Calculated properties

Task: estimate the DFT-r2SCAN result for YScAl2N4 (space group C2/m) (biaxially strained by -1.2% in the (010) plane).
Answer: lattice parameter along the a axis 10.05 Å, unit-cell edge length b 3.104 Å, c-axis length 5.465 Å, mass density 4.805 g/cc, mean nearest-neighbour (NN) spacing 2.100 Å and shortest N nearest-neighbour distance 2.045 Å